{"formula": "Cd2 Se1 Te1", "sg": "P3m1, #156", "xc": "PBE0@PBE", "computed direct gap E_g,dir [eV]": 1.577}
{"formula": "cuprous hydride (CuH)", "sg": "P6₃mc, #186", "xc": "PET-OMAD-S (machine-learned potential)", "formation energy per atom [eV atom⁻¹]": 0.08, "measured": "formation enthalpy 5.1 kcal/mol (298 K)"}
{"formula": "stishovite (SiO2)", "sg": "P42/mnm", "case": "B substituting for Si, 1 in 8", "xc": "DFT (LDA)", "lattice parameter a [Å]": 4.200, "c [Å]": 2.647, "average of the 6 shortest interatomic distances from the doping site [Å]": 1.904, "per-atom volume change ΔV/V_0 [%]": 0.816}
{"formula": "Al1 N1 O4", "sg": "P2₁, #4", "case": "(100) surface, 11.6 Å slab", "xc": "PBE+D3", "EA [eV]": 5.72}
{"formula": "Cd7 S2 Se2 Te4 Zn1", "sg": "Pm, #6", "xc": "Stillinger-Weber (force field)", "polycrystalline transverse sound velocity [km/s]": 2.146, "θ_D^el [K]": 231.2}
{"formula": "cubic lanthanum(III) oxide", "sg": "Ia3̄, #206", "xc": "SCAN", "remark": "doubtful: it includes the strain energy of another functional's geometry", "formation energy per atom [eV atom⁻¹]": -3.80, "measured": "La2O3 (P-3m1): formation enthalpy -1790 kJ/mol (298 K)"}
{"formula": "AlP", "sg": "Pa-3", "case": "neutral P vacancy, 32-atom cell", "xc": "DFT-r2SCAN", "mean outward displacement of first-shell atoms from the defect site [Å]": -0.098, "maximum atomic displacement in the host lattice [Å]": 0.523}
{"formula": "rocksalt carborundum", "case": "(001) surface, 4.1 Å slab", "xc": "DFT-PBE", "work function [eV]": 4.65, "measured": "SiC (phase not stated): work function 3.5 eV (thermionic emission)"}